Calculated properties

At the LAK on r2SCAN geometries level, Ti-doped InGaZnO4 (R3m, 4% of Zn sites, 4.9×10²⁰ cm⁻³) (crystal with Ga and Zn in separate layers, periodic array of neutral dopants, at the undoped r2SCAN lattice, no spin-orbit coupling) (remark: not checked against measurements) shows a band center of the second-lowest Ti d-derived conduction-band level relative to E_VBM of 4.58 eV, a lowest energy of the second-lowest Ti d-like level lying in the conduction band, measured from the valence-band maximum of 4.44 eV, an upper band edge of the 2nd-lowest Ti d level in the CB above the VB edge of 4.71 eV, an occupation of the second Ti d level from the bottom within the conduction band of 0.0 % and a fraction on the titanium atom of the second-lowest Ti d level in the conduction band of 50 %.